| Compound | Symmetry | Functional | Volume per atom [Å³ per atom] |
|---|---|---|---|
| orthorhombic InAuPd5Sb | Amm2 | DFT (LDA) | 15.8 |